formula; case; functional; remark; log10 of an upper bound on the high-pressure rate constant in s⁻¹ (200 °C); log10 of an upper bound on the high-pressure rate constant in s⁻¹ (300 °C); log10 of an upper bound on the high-pressure rate constant in s⁻¹ (400 °C)
the gas-phase reaction AlH2(NMe2) → AlH2 + NMe2; -; a collision-limit estimate on ωB97M(2)//PBE0-D3(BJ); not checked against measurements; -25.6; -17.8; -12.4
gas-phase reaction CH2Cl2 → CHCl2 + H; -; a collision-limit estimate on PBE0-D3(BJ); not checked against measurements; -25.2; -17.8; -12.6
gas-phase reaction Nb(NtBu)H3 → Nb(NtBu)H2 + H; -; a collision-limit estimate on CCSD(T)//PBE0-D3(BJ); not checked against measurements; -16.2; -10.4; -6.3
gas-phase reaction CoCl2(thf) → CoCl2 + THF; thf: tetrahydrofuran; a collision-limit estimate on PBE0-D3(BJ); not checked against measurements; 7.4; 9.1; 10.3
the gas-phase reaction SiCpCl3 → SiCl3 + Cp; -; a collision-limit estimate on r²SCAN-D4//PBE0-D3(BJ); not checked against measurements; -11.5; -6.0; -2.1
gas-phase reaction Bi(NCO)3 → Bi(NCO)2 + NCO; -; a collision-limit estimate on CCSD(T)//PBE0-D3(BJ); not checked against measurements; -13.6; -7.9; -3.9
the gas-phase reaction In(CH2Ph)Cl2 → InCl2 + CH2Ph; -; a collision-limit estimate on CCSD(T)//PBE0-D3(BJ); not checked against measurements; -4.5; -0.3; 2.7
gas-phase reaction Co(dmae)2 → Co(dmae) + dmae; dmae: 2-dimethylaminoethoxo; a collision-limit estimate on ωB97M(2)//PBE0-D3(BJ); "not checked against measurements; far from the other functionals"; -34.0; -24.2; -17.2